Computed values

CaSc$_2$S$_4$ in Pnma, temperature: 300 by Boltzmann equation in r2SCAN => mean lattice thermal conductivity at 300 K by the Boltzmann equation in r2SCAN 4.84 W/(m K), lattice thermal conductivity in r2SCAN at 300 K in the worst direction 3.19 W/(m K), ratio of the lattice thermal conductivity in r2SCAN at 300 K in the best direction to that in the worst 2.3, mean width of the phonons, as a share of their frequency, in r2SCAN at 300 K 1.2 %, share of the lattice thermal conductivity that is tunnelling between modes at 300 K by the Boltzmann equation in r2SCAN 8 %
CaMgCd in Imma, wavelength: 300, thickness: 10 by DFT (PBEsol) => least plasma energy over polarisations 5.18 eV, ratio of the second-greatest to the greatest of the three principal plasma energies 0.93, reflectance at 300 nm 49 %, plasmonic quality −ε1/ε2 at 300 nm 0.64, lightness L* 90, redness a* -2